DFT results

MnGeS₃ (space group P2₁/c) | r2SCAN+rVV10 | shortest Ge–S bond length 2.21 Å | shortest Mn–S bond length 2.44 Å
EuYbI₄ (space group P2/m) | r2SCAN+rVV10 | magnetic moment 1.17 μB per atom
Sc₄ZrAl₅ (space group P4/mmm) | r2SCAN | spectral reflectance R(λ) at 450 nm 55 % | spectral reflectance R(λ) at 550 nm 60 % | spectral reflectance R(λ) at 633 nm 61 % | spectral reflectance R(λ) at 650 nm 61 %
Sr₂Ca₈Mg (space group C2/m) | r2SCAN | partial DOS of Sr 4d states at E_F per eV and Sr atom 0.84 | partial DOS of Ca 3d states at E_F per eV and Ca atom 0.61